First-principles data

Pd4AgAu2 in C2/m, monoclinic by PET-OMat-S (machine-learned potential) => polycrystalline transverse sound velocity 1.619 km/s, Debye temperature derived from elastic moduli 214.6 K
MgVBr6 in R-3, -3% biaxial strain in the (0001) plane by PBEsol => volume 24.3 Å³/atom
AuCu in Pm-3m, cubic by AM05 => near-Fermi-level density of states (DOS, window half-width ≈ 0.2 eV) 0.293 states/eV per atom, average Fermi velocity 11.19 10⁵ m/s
Ti2V3Rh in R-3m, rhombohedral by SevenNet-0 (machine-learned potential) => bulk modulus B 159 GPa
HfTiAu2 in C2/m, monoclinic, +1.2% uniaxial strain along [100] by HISS => calculated band gap E_g 0.00 eV
Nb6MoRh in Pmmm, orthorhombic by PBEsol => calculated band gap E_g 0.00 eV
YBa2Ag3O6 in P4/mmm, tetragonal, at 8 GPa by PBEsol => near-Fermi-level density of states (DOS, window half-width ≈ 0.4 eV) 0.101 states/eV per atom
C4H6O2 in P21/c, at 3 GPa by HSE06+D3 => calculated band gap E_g 6.67 eV
VAu in Pm-3m, cubic by PBEsol (remark: doubtful: two programs disagree under PBEsol) => E − E(P21/m) 177.2 meV/atom
Ca3Mg6Sb2NAs3 in P31m, trigonal by evGW0@r²SCAN => calculated band gap E_g 2.44 eV
C6H10Br2HgN2S4 in P-1, triclinic, at 6 GPa by DD-PBE0 => calculated smallest valence-to-conduction band gap at the same k-point 4.367 eV
NbNiSi in Imm2 by r2SCAN => near-Fermi-level density of states (DOS, window half-width ≈ 0.2 eV) 0.462 states/eV per atom, E − E(Pnma) 73.86 meV/atom